Crystal & Symmetry & Theory & Conduction-band effective mass [mₑ] & measured \\
\hline
CaCrP$_{2}$O$_{7}$ & P$\bar{1}$ & r²SCAN+U & 4.60 & - \\
C$_{7}$H$_{16}$N$_{6}$O$_{3}$ & P$\bar{1}$ & r²SCAN+rVV10 & 1.80 & - \\
YOBr & R$\bar{3}$m & r²SCAN+rVV10 & 1.20 & - \\
Ti2RuPdSb2 & I-42d & r2SCAN & 1.50 & - \\
NaCd2F5 & Cmcm & r2SCAN & 0.55 & - \\
KCdICl$_{2}$ & Cmcm & r²SCAN+rVV10 & 0.42 & - \\
Ta$_{2}$Ir$_{2}$InSb & I$\bar{4}$2d & r2SCAN & 0.39 & - \\
CaCuRhF$_{6}$ & P4$_{2}$nm & r2SCAN & 3.70 & - \\
Cd$_{5}$GeCl$_{12}$ & C2/m & r²SCAN+rVV10 & 0.56 & - \\
Cu2CoO3 & Pmmn & r²SCAN+U & 3.60 & - \\
NaAgPb2Br6 & R3 & r²SCAN+rVV10 & 1.00 & - \\
Li$_{3}$Cr$_{3}$SiO$_{8}$ & R$\bar{3}$m & r²SCAN+U & 2.50 & - \\
PuBr$_{3}$ & C2/m & r²SCAN+rVV10 & 10.00 & - \\
C$_{18}$H$_{14}$Br$_{4}$N$_{2}$O$_{6}$ & P$\bar{1}$ & r²SCAN+rVV10 & 47.00 & - \\
RbAsClF3 & P-1 & r2SCAN & 6.50 & - \\
SiO$_{2}$ & Imma & r2SCAN & 0.69 & SiO2 (amorphous): electron mass = 0.5 m_e (film, tunnelling effective mass, thermally grown thin oxide, Fowler-Nordheim tunnelling) \\
Na$_{2}$PmYF$_{8}$ & I$\bar{4}$m2 & r2SCAN & 0.68 & - \\
Tl$_{2}$NpGeS$_{4}$ & P2/m & r²SCAN+rVV10 & 4.40 & - \\
C4H10N2O & P21/c & r²SCAN+rVV10 & 5.30 & - \\
K$_{2}$Te & Fm$\bar{3}$m & r²SCAN+rVV10 & 0.32 & - \\
PbAsO$_{2}$Cl & P2$_{1}$2$_{1}$2$_{1}$ & r2SCAN & 1.60 & - \\
Rb2Ho2PaSe6 & C2/m & r²SCAN+rVV10 & 2.10 & - \\
K3TlNp2Se6 & C2/m & r²SCAN+rVV10 & 17.00 & - \\
Ca2YSbO6 & R-3 & r2SCAN & 0.47 & - \\